Simulation summary

TiRu2Cu in P4/mmm was studied in PW91, where its calculated bandgap energy equals 0.0 eV.
a (010)-oriented CaMgC4 surface in Cm (7.4 Å film) was studied in HSE06@PBE, where its E_vac − E_CBM equals 2.7 eV.
Within DFT-PBE, a (111)-oriented diamond cubic Si surface (15.8 Å film, hydrogen-capped) is found to have a calculated bandgap energy of 0.9 eV. Measurements on bulk Si (adamantine, Fd-3m) find a band gap of 1.12 eV (300 K).
a (11-20)-oriented GaAlNP surface in P3m1 (3.5 Å film) was studied in DFT-PBEsol, where its E_surf equals 0.4 J m⁻².
Within PBEsol+D3, the (111) face of cuprite (Cu2O) (9.9 Å film) is found to have an E_vac − E_CBM of 4.4 eV. In the lab, Cu2O (cuprite, Pn-3m) shows an electron affinity of 3.1 eV (300 K, approximate).
Within HSE06@PBE, a (10-10)-oriented ordered Mg0.5Cd0.5Se surface in P6_3mc (3.7 Å film) is found to have an E_vac − E_CBM of 3.4 eV.
a (11-20)-oriented PbCdSnTe3 surface in P3m1 (4.4 Å film) was studied in AM05 (remark: doubtful: it includes the strain energy of another functional's geometry), where its E_surf equals 0.2 J m⁻².
a (001)-oriented tetragonal LiInO2 surface (7.0 Å film) was studied in DFT-PBE, where its E_vac − E_CBM equals 4.3 eV.